When W replacing Ta in AgTaO$_{3}$ (silver tantalate) in R$\bar{3}$c, rhombohedral is calculated with r²SCAN with HSE06 band edges (remark: further charges may be stable), the emission width at 300 K (hole capture at charge 0) is 0.62 eV.
When a native O interstitial in alpha-La$_{2}$W$_{2}$O$_{9}$ is calculated with r²SCAN with HSE06 band edges, the emission width at 300 K (electron capture at charge -1) is 0.76 eV.
We ran r²SCAN with HSE06 band edges on Nb on Th's site in K3NaTh2O6 in C2/c (site 4e at 0 0.25 0.25) and found that its emission width at 300 K (hole capture at charge 0) is 0.69 eV.
When Ba on the Au site in BaSr$_{4}$Au$_{2}$O$_{8}$ in I4/mmm, tetragonal is calculated with r²SCAN with HSE06 band edges (remark: further charges may be stable), the emission width at 300 K (electron capture at charge 0) is 0.51 eV.
We ran r²SCAN with HSE06 band edges on V on Mg's site in MgSO4 in Pnma and found that its emission width at 300 K (electron capture at charge +1) is 0.84 eV.
When Nb replacing Zr in baghdadite (Ca$_{3}$ZrSi$_{2}$O$_{9}$) is calculated with r²SCAN with HSE06 band edges, the emission width at 300 K (hole capture at charge 0) is 0.76 eV.
We ran r²SCAN with HSE06 band edges on Nb replacing Zr in BaZrO$_{3}$ (barium zirconium oxide) in I4/mcm, tetragonal (remark: further charges may be stable) and found that its emission width at 300 K (hole capture at charge 0) is 0.68 eV.
We ran HSE06 hybrid DFT on V on Cu's site in CuAu-ordered CuInS2 in P-4m2 (remark: further charges may be stable) and found that its emission width at 300 K (electron capture at charge +2) is 0.34 eV.
When K replacing In in ZnInGaO$_{4}$ (IGZO) in R3m, rhombohedral is calculated with DD-RSH-CAM (remark: further charges may be stable), the emission width at 300 K (electron capture at charge 0) is 0.63 eV.
We ran r²SCAN with HSE06 band edges on Ga on the Ag site in alpha-silver gallate in R$\bar{3}$m, rhombohedral (remark: further charges may be stable) and found that its emission width at 300 K (electron capture at charge +2) is 0.45 eV.
When W on the Zr site in Zr$_{2}$WO$_{4}$(PO$_{4}$)$_{2}$ (zirconium phosphate tungstate) in Pbcn, orthorhombic is calculated with r²SCAN with HSE06 band edges, the emission width at 300 K (hole capture at charge +1) is 0.76 eV.
When W on Sb's site in Ba2BiSbO6 in C2/m is calculated with r²SCAN with HSE06 band edges (remark: further charges may be stable), the emission width at 300 K (hole capture at charge 0) is 0.64 eV.
When W replacing Zr in polar orthorhombic zirconium(IV) oxide is calculated with r²SCAN with HSE06 band edges (remark: further charges may be stable), the emission width at 300 K (hole capture at charge +1) is 0.63 eV.
When Mg replacing Y in Ba$_{2}$YTaO$_{6}$ (barium yttrium tantalate) in I4/m, tetragonal is calculated with r²SCAN with HSE06 band edges, the emission width at 300 K (electron capture at charge 0) is 0.67 eV.
We ran r²SCAN with HSE06 band edges on a native Nb interstitial in Mg$_{3}$Nb$_{2}$O$_{8}$ in Cmce, orthorhombic and found that its emission width at 300 K (electron capture at charge +5) is 0.49 eV.
When vanadium replacing Al in kyanite (Al$_{2}$SiO$_{5}$) (Wyckoff site 2i, x = 0.45, y = 0.7, z = 0.7) is calculated with r²SCAN with HSE06 band edges, the emission width at 300 K (electron capture at charge +1) is 0.79 eV.